At the r²SCAN level, RbPbIO6 in P6322 (at 300 K) shows a third-order anharmonic force in classically sampled thermal configurations as a percent of the harmonic force of 14, a percentage contribution of four-phonon processes to the scattering of heat-carrying phonons of 11 and a 100 × κC/(κP + κC) of 4. According to r²SCAN, As1 Ge1 Na1 O5 in No. 15 (T/K = 300) has a wavenumber below which vibrational modes carry 50% of the heat current of 74 cm⁻¹ and a wavenumber below which vibrational modes carry 90% of the heat current of 234 cm⁻¹. According to HSE06 + SOC, electron transport in ordered Cd0.5Zn0.5O in No. 31 has a S at carrier concentration 1e+18 cm⁻³ and T = 300 K of -286 μV/K, a S at carrier concentration 1e+19 cm⁻³ and T = 300 K of -116 μV/K and a S at carrier concentration 1e+20 cm⁻³ and T = 300 K of -32 μV/K. At the HSE06 + SOC level, P1 Ru1 Ta1 in No. 62 shows an intrinsic electrical conductivity in the a direction divided by the relaxation time at room temperature of 99 ×10¹⁸ per Ω m s, an intrinsic electrical conductivity in the a direction divided by the relaxation time at 600 K of 99 ×10¹⁸ per Ω m s, an intrinsic electrical conductivity in the a direction divided by the relaxation time at 900 K of 98 ×10¹⁸ per Ω m s, an intrinsic b-axis conductivity normalised by the relaxation time τ at room temperature of 100 ×10¹⁸ per Ω m s, an intrinsic b-axis conductivity normalised by the relaxation time τ at 600 K of 100 ×10¹⁸ per Ω m s and an intrinsic b-axis conductivity normalised by the relaxation time τ at 900 K of 110 ×10¹⁸ per Ω m s. At the r²SCAN+rVV10 level, Mn2 Te6 Ti1 in No. 12 shows a 1D u_rms(Mn) at 0 K of 0.047 Å, a 1D u_rms(Ti) at 0 K of 0.056 Å and a 1D u_rms(Te) at 0 K of 0.042 Å. At the r²SCAN level, B2 Ru3 Y1 in No. 191 shows a temperature coefficient of resistance (TCR) at room temperature of 0.37 % per K, a specific electrical resistance at 77 K of 6.1 micro-ohm cm, a ρ_wire (8 nm, 300 K, best of three axes) of 29 micro-ohm cm, an electronic mean free path λ at room temperature weighted by contribution to the current of 3.3 nm, a Drude relaxation time at room temperature of 6.5 fs and an electronic thermal conductivity LσT at room temperature (Wiedemann–Franz) of 20 W/m·K. According to r²SCAN, B1 O3 Y1 in No. 63 (T/K = 300) has a κL of 7.9 W/m·K, a lattice thermal conductivity κ_pure of isotopically pure material of 7.9 W/m·K, a lattice thermal conductivity of a polycrystal with 100 nm grains of 4.7 W/m·K, a lattice heat diffusivity of 3.3 mm²/s, a heat capacity at constant volume (Cv) of 2.39 MJ/(m³ K) and an anharmonic phonon linewidth as a percentage of phonon frequency (weighted by heat capacity) of 1.6. At the HSE06 + SOC level, holes in Mg3(AsO4)2 in P21/c (remark: The holes are so heavy that they may hop rather than move in bands, which the calculation assumes) shows a S at carrier concentration 1e+18 cm⁻³ and T = 900 K of 888 μV/K, a S at carrier concentration 1e+19 cm⁻³ and T = 900 K of 689 μV/K, a S at carrier concentration 1e+20 cm⁻³ and T = 900 K of 491 μV/K and a S at carrier concentration 1e+21 cm⁻³ and T = 900 K of 291 μV/K.